First-principles data

With r²SCAN, we obtain for Y2NiZnSi2 (space group Pmm2) a density of states within about 0.2 eV of the Fermi level of 0.528 states/eV per atom.